formula  case  functional  remark  result
amorphous InGaZnO4  O atom (of a hydroxyl; neighbours In at 2.10 Å (which has 6 O), In at 2.14 Å (5 O); H at 0.995 Å; 1.0 Å from the defect) at interstitial H (charge +1; as a hydroxyl; nearest metals Zn at 2.6 Å, In at 2.6 Å, Ga at 2.6 Å, In at 2.7 Å and Zn at 2.8 Å)  r²SCAN  not checked against measurements; a learned potential made the glass; includes a lasting rearrangement of the glass; without the cell's charged background, about 0.2 eV higher per unit of positive charge; with the core hole its sign may differ  O 1s XPS binding energy shift (initial-state approximation) referenced to the mean of all O sites in the defect-free film -0.05 eV; O 1s binding energy shift in the initial-state approximation, relative to the same atom without the defect 0.51 eV
amorphous oxide of In and Zn in the atomic ratio 1:2  O atom (bonded to 1 In and 4 Zn; 3.13 Å from the defect) at an O vacancy (charge 0; the missing O was bonded to 2 In and 2 Zn; nearest metals Zn at 1.7 Å, In at 2.1 Å, In at 2.1 Å, Zn at 2.7 Å and Zn at 3.3 Å)  LAK on r2SCAN geometries  such values missed their lab check; a learned potential made the glass; it may ionize in a larger cell; the sign means little, as η is near 1  ¹⁷O C_Q -1.49 MHz